DFT results

r²SCAN gives Hf2InRbO6 [P4/mmm, no. 123] a calculated energy gap of 1.99 eV. PET-OMat-S (machine-learned potential) predicts that Mn4TaTi3 [Fmmm, no. 69] has an isotropic aggregate VS of 2.809 km/s and a Debye temperature from elastic constants of 393.8 K.